gaseous [Ba(OMe)2]2 / PBE0-D3(BJ) / shortest Ba-O distance, centre to ligand 2.293 angstrom / longest barium-oxygen distance from centre to ligand 2.785 angstrom / IAO partial charge of the central Ba atom 1.92 e / Q_Bader of the central Ba 1.63 e / distance between the two central atoms 3.514 angstrom